Calculated properties

Task: estimate the PET-OMat-S (machine-learned potential) result for VHf3N4 in Pm-3m (remark: not the ground state).
Answer: polycrystalline longitudinal elastic wave velocity v_l 6.134 km/s, speed of sound (shear waves, polycrystal) 3.485 km/s and Debye temperature (elastic) 516.0 K

In experiments on unstrained GeO2 (rutile, P42/mnm), the longitudinal speed of sound is 8.56 km/s (298 K) and the transverse speed of sound is 4.9 km/s (298 K). In experiments on unstrained GeO2 (tetragonal, P42/mnm), the Debye temperature is 870 K.
Task: estimate the GGA-PBEsol result for rutile germanium dioxide in P4_2/mnm (biaxial ε_∥ = +4.5%, (100) plane).
Answer: polycrystalline longitudinal elastic wave velocity v_l 7.644 km/s, speed of sound (shear waves, polycrystal) 4.495 km/s and Debye temperature (elastic) 692.4 K

Q: What does GGA-PBEsol give for Al3TiRu4 in Im-3m?
A: The polycrystalline longitudinal elastic wave velocity v_l is 6.680 km/s, the speed of sound (shear waves, polycrystal) is 3.616 km/s and the Debye temperature (elastic) is 505.8 K.

Q: What does GGA-PBEsol give for Ir3Ru in Pm-3m?
A: The polycrystalline longitudinal elastic wave velocity v_l is 5.952 km/s, the speed of sound (shear waves, polycrystal) is 3.530 km/s and the Debye temperature (elastic) is 484.2 K.

Q: What does PET-OMAD-S (machine-learned potential) give for half-Heusler MgPtSb in F-43m?
A: The polycrystalline longitudinal elastic wave velocity v_l is 3.928 km/s, the speed of sound (shear waves, polycrystal) is 1.945 km/s and the Debye temperature (elastic) is 237.2 K.

Q: What does PET-OMat-S (machine-learned potential) give for scandium phosphide (ScP) in Fm-3m (same cell size and shape as ScAs)?
A: The polycrystalline longitudinal elastic wave velocity v_l is 6.542 km/s, the speed of sound (shear waves, polycrystal) is 4.034 km/s and the Debye temperature (elastic) is 482.6 K.

Measurements on CsF (Fm-3m) find a Debye temperature of 245 K.
Q: What does GGA-PBE give for rock-salt CsF in Fm-3m?
A: The polycrystalline longitudinal elastic wave velocity v_l is 2.754 km/s, the speed of sound (shear waves, polycrystal) is 1.467 km/s and the Debye temperature (elastic) is 159.8 K.

As measured, TiC (Fm-3m) has a longitudinal speed of sound of 10.03 km/s (298 K), a transverse speed of sound of 6.1 km/s (ceramic, 96% dense, pulse-echo ultrasonic) and a Debye temperature of 916 K (single crystal).
Task: estimate the PET-OMAD-S (machine-learned potential) result for rock-salt titanium carbide.
Answer: polycrystalline longitudinal elastic wave velocity v_l 9.839 km/s, speed of sound (shear waves, polycrystal) 5.593 km/s and Debye temperature (elastic) 862.4 K